S-site Br (next to 1 Hf and 2 Zr) in a sheet of HfZrTaS6 (1 in 18) was studied in LDA (remark: doubtful: the cells may differ in a second way, such as a distortion that only some of them made, so their differences needn't come from the stated change), where its electronic density of states near the Fermi level (within about 0.4 eV) equals 0.388 states/eV per atom.
Rh5Co(10-10) surface in No. 164 (4.6 Å film) was studied in PBEsol, where its total magnetic moment per atom equals 0.46 Bohr magnetons per atom.
Within r2SCAN+rVV10, a neutral Si antisite on the Rh site in ScRhCuSi2 in No. 119 (25-atom cell) is found to have an electronic density of states near the Fermi level (within about 0.4 eV) of 0.433 states/eV per atom.
Within PBEsol, GdOs2Si2(100) surface in No. 139 (6.2 Å film) is found to have an electronic density of states near the Fermi level (within about 0.2 eV) of 0.866 states/eV per atom, an electron spin polarization in an energy window around E_F of 0.33 % and a highest spin magnetic moment among all atomic sites of 6.989 μ_B.